First-principles data

Q: What does r2SCAN+rVV10 give for the etch step (*Ge)3GeCl + HF(g) → (*Ge)3GeF + HCl(g) (HF replacing Cl) on (111)-oriented germanium in which every top surface atom carries one Cl atom (A_cell = 1.25 nm²)?
A: The Ge-F distance at the transition state (a bond that the reaction forms) is 2.00 Å, the Cl-H distance at the transition state (a bond that the reaction forms) is 1.45 Å, the scissile F–H bond length in the transition structure is 1.25 Å, the scissile Ge–Cl bond length in the transition structure is 2.68 Å and the lower limit of the transition-state imaginary vibrational frequency is 422 cm^-1.